Simulation summary

At the r2SCAN+rVV10 level, CdBiSb (P1) shows a CIELAB lightness of 88, an a* value of 1, a CIE 1976 b* coordinate of -1 and a chroma C* of 2.
According to r2SCAN+U, orthorhombic nickel indium oxide NiInO3 (Pnma) has an E_form of -1.4 eV atom⁻¹.
According to r2SCAN, CsRu2As2 (I4/mmm) has an average QTAIM atomic volume of Cs of 34.9 Å3, an average QTAIM atomic volume of Ru of 18.9 Å3 and an average QTAIM atomic volume of As of 24.6 Å3.
At the r2SCAN level, monoclinic Mg-In-Al compound Mg7In2Al2 (C2/m) shows a R(450 nm) of 87 %, a R(550 nm) of 87 %, a R(633 nm) of 87 % and a R(650 nm) of 87 %.